Simulation summary

Si: the Si(001) surface with 1 As, 1 P and 4 H added, structure 20c1b9
functional: PBEsol
energy from the start: 0.02 eV

HfO2: polar orthorhombic HfO2 with 3 O removed, in charge state +2, structure 7b65ba
functional: PBEsol
energy from the start: -0.48 eV